Within HSE06 on r2SCAN geometries, an O atom (bonded to 4 In; to 3 In and 1 Zn without the defect; 3.42 Å from the defect) at interstitial H (charge -1; as a hydroxyl; nearest metals Ga at 2.4 Å, In at 2.4 Å, In at 2.7 Å, Ga at 2.9 Å and In at 2.9 Å) in amorphous 5:1:3 indium-gallium-zinc oxide (remark: such values missed their lab check; a learned potential made the glass; the structure isn't a minimum in HSE06; metals trap two of the electrons, and in HSE06 such forms are almost never as stable as charge +1; includes a lasting rearrangement of the glass) is found to have a quadrupole coupling C_Q of ¹⁷O of -2.11 MHz.
Within r2SCAN+rVV10, a T-phase (P42/nmc) HfO2 (100) film with 8 layers of metal ions and vacuum on both sides (indexed on a 3.6 × 3.6 × 5.2 Å cell, in-plane lattice relaxed, with areas as cut, bare) (remark: not checked against measurements; the film left that phase as it relaxed, and what it became depends on the search) is found to have an effective coordination number in cation layer 1 (counted from the surface, mean of both faces) of 5.9, an effective coordination number in cation layer 2 (counted from the surface, mean of both faces) of 6.7, an effective coordination number in cation layer 3 (counted from the surface, mean of both faces) of 6.6 and an effective coordination number in cation layer 4 (counted from the surface, mean of both faces) of 6.6.
Within r2SCAN-D4//ωB97X-D3(BJ), gas-phase negative ion formation via e⁻ + WClBr2 → WClBr⁻ + Br (remark: not checked against measurements; a ground state's spin is unsure) is found to have a thermochemical threshold energy at 0 K of 2.01 eV.
a single Ru adatom on Ir(111) under 1.5% of biaxial tension was studied in transition-state theory on r2SCAN+rVV10 (remark: not checked against measurements; functionals disagree on its spin), where its rate per path of hopping in the easiest direction (25 °C) equals 2.6e+07 s⁻¹, its rate per path of hopping in the easiest direction (100 °C) equals 2.6e+08 s⁻¹, its rate per path of hopping in the easiest direction (250 °C) equals 3.6e+09 s⁻¹ and its rate per path of hopping in the easiest direction (400 °C) equals 1.5e+10 s⁻¹.
Bis(ethylbenzene)molybdenum adsorbed on a full inhibitor layer of 3-hexyne (bound by hexyne → C6H9* + ½ H2; 3.3 per nm²), less one molecule per cell, on bare Mo(110) slab (1.54 nm² cell) was studied in r2SCAN+rVV10 (remark: not checked against measurements; a structure isn't fully relaxed), where its molecular adsorption energy (negative if bound) equals -0.85 eV.
Within BEEF-vdW on rescaled rev-vdW-DF2 geometries, Br in place of one Co atom 4.0 Å below the ferromagnetic Co(0001) surface (remark: the same calculation in rev-vdW-DF2 missed its lab check on pure metals) is found to have a substitution energy (Br taken from gaseous HBr minus ½ H2, Co returned to ferromagnetic solid Co) of 3.35 eV.
the gas-phase ion-pair formation e⁻ + Sb(iPr)Cl2 → SbCl2⁻ + iPr⁺ + e⁻ was studied in r2SCAN-D4//ωB97X-D3(BJ) (remark: not checked against measurements; a ground state's spin is unsure), where its thermochemical threshold energy at 0 K equals 7.72 eV.
Mo(CO)6 adsorbed on OH-terminated amorphous Ta2O5 (4.7 OH nm⁻²) (1.27 nm² cell) was studied in transition-state theory on optB88-vdW//r2SCAN+rVV10 (remark: not checked against measurements; one patch of a glass that a learned potential made; the slab has a lower form), where its Arrhenius activation energy of molecular desorption (250 °C) equals 0.80 eV, its log10 of the rate constant of molecular desorption in s⁻¹ (150 °C) equals 7.7, its log10 of the rate constant of molecular desorption in s⁻¹ (250 °C) equals 9.5, its log10 of the rate constant of molecular desorption in s⁻¹ (350 °C) equals 10.8 and its log10 of the rate constant of molecular desorption in s⁻¹ (450 °C) equals 11.6.
An ordered monolayer of the carboxylic acid C5H10O2 (R-COOH → RCOO* + H*, R = butyl, H* on a surface anion) on bare (0001) surface of α-Al2O3 (3.41 molecules per nm², 2 per cell) was studied in BEEF-vdW on rev-vdW-DF2 geometries (remark: not checked against measurements; a surface atom has sunk, which raises the work function, and another form may be as low), where its reaction energy per molecule (from the uncoated surface and the gas, negative if favourable) equals -2.18 eV.
Within r2SCAN meta-GGA, an In atom (bonded to 4 O and 1 H; to 4 O without the defect; 1.98 Å from the defect) at interstitial H (charge -1; as H on metal; nearest metals Zn at 1.6 Å, In at 2.0 Å, Zn at 3.2 Å, Zn at 3.3 Å and In at 3.7 Å) in reduced-density amorphous InGaZnO4 (ρ = 5.53 g cm⁻³) (remark: such values missed their lab check, which had only other elements; a learned potential made the glass; usually not the lowest form at this charge) is found to have a quadrupole coupling C_Q of ¹¹⁵In of 202 MHz and a field-gradient asymmetry η of 0.79.
an Ga3≡N• dangling bond near the SiO2/polar Al0.25Ga0.75N interfaces (1.0 Å into the Al0.25Ga0.75N from interface 2, the N face, (000-1), of Al0.25Ga0.75N against SiO2, total charge 0, reaction: N• + H2 → N-H + H) was studied in r2SCAN meta-GGA (remark: one path at one site in one model; not checked against measurements), where its energy of the initial state relative to the neutral dangling bond alone and H2 in the gas equals 0.71 eV, its energy of the transition state relative to the neutral dangling bond alone and H2 in the gas equals 1.08 eV, its energy of the final state relative to the neutral dangling bond alone and H2 in the gas equals 0.22 eV and its reaction energy from separated reactants to separated products equals 0.10 eV.
Within rev-vdW-DF2, dissociation of adsorbed SiH4 into adsorbed SiH3 and an adsorbed H atom on Si-terminated MnP-type RhSi(011) (axes b < a < c) (remark: this method missed its lab check) is found to have an activation barrier from the adsorbed reactant of 0.09 eV and an energy of the transition state relative to the gas-phase reactant of -0.33 eV.
the aqueous cleavage of the Si-N bond of Si(NHSiH3)3-NH2 (a cluster model of silicon nitride) by HO2⁻ (keeping its O-O bond) (3 further explicit waters, etchant at 1 mol/L, associative path) was studied in LC-ωPBE-D3(BJ)/SMD//B3LYP-D4 (remark: this method missed its lab check; ωB97M-V's Si-N barriers are far below those from measured etch rates), where its Gibbs energy barrier at 25 °C (largest rise from the reactants or any minimum reached first) equals 54.6 kJ/mol and its log10 of the Eyring rate per bond in s⁻¹ (25 °C, 1 mol/L of etchant) equals 3.2.
Within ωB97X-D3(BJ), gaseous InMe(SiMe3)⁻ (singlet, anion of: methyl(trimethylsilyl)indium) is found to have a Hirshfeld charge on the In atom of -0.20 e, a Hirshfeld charge on the methyl ligand of -0.38 e and a Hirshfeld charge on the trimethylsilyl ligand of -0.42 e.
Within HSE06 + transition-state theory with r2SCAN prefactors, V_O in a-In-Zn-O (In:Zn = 1:3) (153-atom sample no. 4) (remark: a learned potential made the glass; not checked against measurements) is found to have a log10 of the defect's diffusivity in cm²/s (at 100 °C, Fermi level at the conduction band minimum, with trapping at charge 0) of -18.0, a log10 of the defect's diffusivity in cm²/s (at 200 °C, Fermi level at the conduction band minimum, with trapping at charge 0) of -14.8, a log10 of the defect's diffusivity in cm²/s (at 300 °C, Fermi level at the conduction band minimum, with trapping at charge 0) of -12.8 and a log10 of the defect's diffusivity in cm²/s (at 400 °C, Fermi level at the conduction band minimum, with trapping at charge 0) of -11.4.
AlH3(N(CH3)3) adsorbed on Al-terminated θ-CuAl2(001) precovered with 1.1 acac per nm² (1.83 nm² cell, acac: acetylacetonate) was studied in optB88-vdW//rev-vdW-DF2 (remark: the same calculation in rev-vdW-DF2 missed its lab check on clean surfaces; the clean surface's cell may differ in width), where its change in adsorption energy from the clean surface (positive if weaker) equals 0.06 eV.
C at the Σ17 (410)[001] symmetric tilt grain boundary in fcc Cu (1.26 solute atoms per nm²) was studied in RPBE (remark: the same calculation in r2SCAN missed its lab check), where its segregation energy from its most stable site in bulk Cu (negative if bound) (most stable site) equals -0.75 eV.
an isolated pair of neutral He and Mg atoms (lowest electronic state found, spin-unrestricted) was studied in scalar-relativistic r2SCAN, where its net number of unpaired spins (2 Å apart) equals 0.00, its net number of unpaired spins (2.2 Å apart) equals 0.00, its net number of unpaired spins (2.4 Å apart) equals 0.00, its net number of unpaired spins (2.6 Å apart) equals 0.00, its net number of unpaired spins (2.8 Å apart) equals 0.00 and its net number of unpaired spins (3 Å apart) equals 0.00.
the aqueous cleavage of the Si-O bond of Si(OH)2-O in the ring Si(OH)2O(Si(OH)2O) (a cluster model of strained SiO2) by HF with H3O⁺ (3 further explicit waters, etchant at 1 mol/L, its parts already together, associative path) was studied in r2SCAN-D4/SMD//B3LYP-D4 (remark: this method missed its lab check), where its Gibbs energy of the reactant complex relative to the separated reactants (25 °C) equals 19.5 kJ/mol, its Gibbs energy of the first transition state relative to the separated reactants (Si-F forms and 2 H transfers, 25 °C) equals 28.7 kJ/mol, its Gibbs energy of the first intermediate relative to the separated reactants (adduct, 25 °C) equals -11.7 kJ/mol, its Gibbs energy of the second intermediate relative to the separated reactants (adduct, 25 °C) equals -9.2 kJ/mol and its Gibbs energy of the product complex relative to the separated reactants (25 °C) equals -89.5 kJ/mol.
a two-atom system of uncharged Fe and Cs in free space (lowest electronic state found) was studied in scalar-relativistic r2SCAN, where its energy of the next electron configuration found above the lowest (0.35 Å apart) equals 0.39 eV, its energy of the next electron configuration found above the lowest (0.4 Å apart) equals 0.88 eV, its energy of the next electron configuration found above the lowest (0.45 Å apart) equals 0.58 eV, its energy of the next electron configuration found above the lowest (0.5 Å apart) equals 0.64 eV, its energy of the next electron configuration found above the lowest (0.6 Å apart) equals 0.79 eV and its energy of the next electron configuration found above the lowest (1.2 Å apart) equals 0.12 eV.
the gas-phase reaction LaCp3(AsH3) → LaCp3 + AsH3 was studied in a collision-limit estimate on CCSD(T)//PBE0-D3(BJ) (remark: not checked against measurements), where its log10 of an upper bound on the high-pressure rate constant in s⁻¹ (200 °C) equals 12.3.
Within CCSD(T)//PBE0-D3(BJ), the gas-phase reaction SiCl3(NEt2) → SiCl3(NHEt) + C2H4 (remark: not checked against measurements) is found to have a reaction enthalpy at 298 K of 72.4 kJ/mol.
A Sb-on-Al substitution (Sb_Al) in wurtzite AlN (charge -2, no free-carrier scattering, 1e20 defects/cm³, averaged over directions) was studied in PBEsol (partly with r2SCAN force constants) + T-matrix and Boltzmann transport (remark: the same calculation in r2SCAN missed its lab check on dopants that give free carriers; the defect's scattering is probably a little low; from a small supercell, whose images affect the defect strongly), where its reduction of the lattice thermal conductivity at 300 K equals 77 % and its added thermal resistivity at 300 K equals 11 m K/kW.
Within harmonic transition-state theory on r2SCAN+rVV10//rev-vdW-DF2, loss of one Cl atom from adsorbed MoOCl2 to the surface, forming MoOCl* and Cl*, on Si-terminated MoSi2(112) in the tetragonal phase (remark: the same calculation in rev-vdW-DF2 missed its lab check on barriers) is found to have a log10 of the forward rate constant in s⁻¹ (200 °C) of 11.3, a log10 of the forward rate constant in s⁻¹ (300 °C) of 11.5, a log10 of the forward rate constant in s⁻¹ (400 °C) of 11.7 and a log10 of the backward rate constant in s⁻¹ (300 °C, per site at unit coverages) of 4.6.
Within optB88-vdW//rev-vdW-DF2, cyclo[CH(SiH)CHCHCHCH] adsorbed on Ni/Si-terminated NiSi(010) (axes b < a < c) (remark: the same calculation in rev-vdW-DF2 missed its lab check) is found to have a formation energy (against SiH4(g), CH4(g) and H2(g)) of 3.71 eV.
NH3 on the fully Si–CH3 terminated Si(111) surface (coverage 0.87 per nm², intact) was studied in HSE06-D3//r2SCAN+rVV10 (remark: not checked against measurements), where its adsorption energy (negative if bound) equals -0.13 eV.
Within HSE06 on r2SCAN+rVV10 geometries, a bilayer of α-In2Se3-type Ga2S3 (fourfold side up) on α-In2Se3-type Ga2S3 (fourfold side down) in AbBcA BcAaB stacking (sites lettered from the bottom, anions in capitals) (remark: not checked against measurements) is found to have a calculated band gap of 2.69 eV.
Within optB88-vdW//rev-vdW-DF2, the fragmentation Ta(CH3O)2(NH3)(a) → Ta(CH3O)2(a) + NH3(a) on (10-11)-oriented ε-TaN with nitrogen termination (remark: this method puts whole depositions too far uphill) is found to have a reaction energy (each species adsorbed separately) of -0.61 eV.
A Ru atom (bonded to 7 C, and to 3 Ru of the surface) of intact adsorbed tricarbonyl(2,3-dimethylbutadiene)ruthenium on Ru(0001), with a quarter layer of O in hcp hollows (2×2) (coverage 0.99 per nm²) was studied in r2SCAN ΔSCF on r2SCAN+rVV10 geometries (remark: not checked against measurements; at best metastable, as a reacted form is lower; less sure for a transition metal in a compound), where its core-level Ru 3d5/2 binding-energy shift (relative to Ru bonded to 7 C in gaseous Ru(dmbd)(CO)3, after adding the adsorbate-free surface's work function) equals -1.47 eV, its initial-state part of the Ru 3d5/2 shift (relative to Ru bonded to 7 C in gaseous Ru(dmbd)(CO)3, after adding the adsorbate-free surface's work function) equals 0.93 eV and its final-state (screening) part of the Ru 3d5/2 shift (relative to Ru bonded to 7 C in gaseous Ru(dmbd)(CO)3, after adding the adsorbate-free surface's work function) equals -2.40 eV.
The N–H complex (N_S–H_i) in 2H-MoS2 (2H polytype, at the measured lattice, charge 0, C3v symmetry, local vibrational mode: the 3rd highest of 5) was studied in RPBE, where its harmonic wavenumber equals 593 cm-1.
Within HSE06 hybrid DFT, an oxygen divacancy (V_O–V_O) in monoclinic Ga2O3 (on the O site with 3 Ga neighbours at a mean 1.91 Å and the O site with 3 Ga neighbours at a mean 1.87 Å, net spin 0 μB at charge +2 and 1 μB at charge +1) (remark: one charge is never the lowest (negative U)) is found to have a transition level above valence band (+2/+1) of 3.45 eV and a transition level below conduction band (+2/+1) of 0.76 eV.
the gas-phase reaction Ga(iPrCp) → Ga + iPrCp was studied in ωB97M-V//PBE0-D3(BJ) (remark: not checked against measurements), where its bond dissociation enthalpy at 298 K equals 340.8 kJ/mol, its Gibbs energy of reaction at 298 K and 1 bar equals 299 kJ/mol, its Gibbs energy of reaction at 500 K and 1 bar equals 271 kJ/mol and its Gibbs energy of reaction at 700 K and 1 bar equals 241 kJ/mol.